With r²SCAN, we obtain for ZrVO7P [Pca21, no. 29] an ε_s of 11.2.

Calculations on scheelite-type ReRbO4 with r²SCAN yield an ε_s of 4.8.